Simulation summary

Task: estimate the r²SCAN+rVV10 shifted to the HSE06 gap result for Ag$_{2}$SnCl$_{4}$ (I4$_{1}$/amd).
Answer: photon energy at which the direct absorption coefficient reaches 1 μm⁻¹ 3.46 eV, theoretical energy difference ΔE (absorption onset minus band gap) 0.57 eV, photon energy at which the direct absorption coefficient reaches 10 μm⁻¹ 3.74 eV, 589 nm absorption coefficient due to k-conserving transitions 0.00 per μm and limiting efficiency of a 0.5-micrometre-thick solar cell based on the direct absorption spectrum 1.2 %

Q: What does r²SCAN+U+rVV10 shifted to the HSE06 gap give for CdMnBr$_{4}$ (P2/m)?
A: The photon energy at which the direct absorption coefficient reaches 1 μm⁻¹ is 4.50 eV, the theoretical energy difference ΔE (absorption onset minus band gap) is 0.60 eV, the photon energy at which the direct absorption coefficient reaches 10 μm⁻¹ is 5.06 eV, the 589 nm absorption coefficient due to k-conserving transitions is 0.00 per μm and the limiting efficiency of a 0.5-micrometre-thick solar cell based on the direct absorption spectrum is 0.0 %.

Q: What does r²SCAN+rVV10 shifted to the HSE06 gap give for C$_{12}$H$_{9}$ClN$_{2}$S (P$\bar{1}$)?
A: The photon energy at which the direct absorption coefficient reaches 1 μm⁻¹ is 3.81 eV, the theoretical energy difference ΔE (absorption onset minus band gap) is 0.08 eV, the photon energy at which the direct absorption coefficient reaches 10 μm⁻¹ is 3.90 eV, the 589 nm absorption coefficient due to k-conserving transitions is 0.00 per μm and the limiting efficiency of a 0.5-micrometre-thick solar cell based on the direct absorption spectrum is 0.2 %.

Q: What does r²SCAN+U shifted to the HSE06 gap give for ScCrTeO$_{6}$ (P$\bar{3}$1c)?
A: The photon energy at which the direct absorption coefficient reaches 1 μm⁻¹ is 4.43 eV, the theoretical energy difference ΔE (absorption onset minus band gap) is 0.31 eV, the photon energy at which the direct absorption coefficient reaches 10 μm⁻¹ is 5.83 eV, the 589 nm absorption coefficient due to k-conserving transitions is 0.00 per μm and the limiting efficiency of a 0.5-micrometre-thick solar cell based on the direct absorption spectrum is 0.0 %.

Q: What does r²SCAN+rVV10 shifted to the HSE06 gap give for K$_{2}$NaTlBr$_{4}$ (P2/m)?
A: The photon energy at which the direct absorption coefficient reaches 1 μm⁻¹ is 4.60 eV, the theoretical energy difference ΔE (absorption onset minus band gap) is 0.20 eV, the photon energy at which the direct absorption coefficient reaches 10 μm⁻¹ is 5.09 eV, the 589 nm absorption coefficient due to k-conserving transitions is 0.00 per μm and the limiting efficiency of a 0.5-micrometre-thick solar cell based on the direct absorption spectrum is 0.0 %.

Task: estimate the r²SCAN+U shifted to the HSE06 gap result for ZnMnP$_{2}$O$_{7}$ (P$\bar{1}$).
Answer: photon energy at which the direct absorption coefficient reaches 1 μm⁻¹ 6.01 eV, theoretical energy difference ΔE (absorption onset minus band gap) 1.32 eV, photon energy at which the direct absorption coefficient reaches 10 μm⁻¹ 7.36 eV, 589 nm absorption coefficient due to k-conserving transitions 0.00 per μm and limiting efficiency of a 0.5-micrometre-thick solar cell based on the direct absorption spectrum 0.0 %

Task: estimate the r²SCAN shifted to the HSE06 gap result for Ba$_{3}$Al(BO$_{3}$)$_{3}$ (R$\bar{3}$).
Answer: photon energy at which the direct absorption coefficient reaches 1 μm⁻¹ 6.58 eV, theoretical energy difference ΔE (absorption onset minus band gap) 0.24 eV, photon energy at which the direct absorption coefficient reaches 10 μm⁻¹ 6.92 eV, 589 nm absorption coefficient due to k-conserving transitions 0.00 per μm and limiting efficiency of a 0.5-micrometre-thick solar cell based on the direct absorption spectrum 0.0 %

Task: estimate the r²SCAN+rVV10 shifted to the HSE06 gap result for C$_{4}$H$_{12}$BrN (P4/nmm).
Answer: photon energy at which the direct absorption coefficient reaches 1 μm⁻¹ 6.20 eV, theoretical energy difference ΔE (absorption onset minus band gap) 0.07 eV, photon energy at which the direct absorption coefficient reaches 10 μm⁻¹ 6.32 eV, 589 nm absorption coefficient due to k-conserving transitions 0.00 per μm and limiting efficiency of a 0.5-micrometre-thick solar cell based on the direct absorption spectrum 0.0 %

Task: estimate the r²SCAN shifted to the HSE06 gap result for Sr$_{3}$Sc(BO$_{3}$)$_{3}$ (R$\bar{3}$).
Answer: photon energy at which the direct absorption coefficient reaches 1 μm⁻¹ 6.73 eV, theoretical energy difference ΔE (absorption onset minus band gap) 0.06 eV, photon energy at which the direct absorption coefficient reaches 10 μm⁻¹ 6.81 eV, 589 nm absorption coefficient due to k-conserving transitions 0.00 per μm and limiting efficiency of a 0.5-micrometre-thick solar cell based on the direct absorption spectrum 0.0 %

Q: What does r²SCAN shifted to the HSE06 gap give for PbAsO$_{2}$Cl (P2$_{1}$2$_{1}$2$_{1}$)?
A: The photon energy at which the direct absorption coefficient reaches 1 μm⁻¹ is 4.58 eV, the theoretical energy difference ΔE (absorption onset minus band gap) is 0.11 eV, the photon energy at which the direct absorption coefficient reaches 10 μm⁻¹ is 4.79 eV, the 589 nm absorption coefficient due to k-conserving transitions is 0.00 per μm and the limiting efficiency of a 0.5-micrometre-thick solar cell based on the direct absorption spectrum is 0.0 %.

Task: estimate the r²SCAN+U shifted to the HSE06 gap result for Na4Sc3CrO8 (R-3m).
Answer: photon energy at which the direct absorption coefficient reaches 1 μm⁻¹ 5.29 eV, theoretical energy difference ΔE (absorption onset minus band gap) 0.46 eV, photon energy at which the direct absorption coefficient reaches 10 μm⁻¹ 6.12 eV, 589 nm absorption coefficient due to k-conserving transitions 0.00 per μm and limiting efficiency of a 0.5-micrometre-thick solar cell based on the direct absorption spectrum 0.0 %

Task: estimate the r²SCAN shifted to the HSE06 gap result for Ca$_{3}$Cu$_{3}$(PO$_{4}$)$_{4}$ (P2$_{1}$/c).
Answer: photon energy at which the direct absorption coefficient reaches 1 μm⁻¹ 3.99 eV, theoretical energy difference ΔE (absorption onset minus band gap) 0.11 eV, photon energy at which the direct absorption coefficient reaches 10 μm⁻¹ 4.35 eV, 589 nm absorption coefficient due to k-conserving transitions 0.00 per μm and limiting efficiency of a 0.5-micrometre-thick solar cell based on the direct absorption spectrum 0.0 %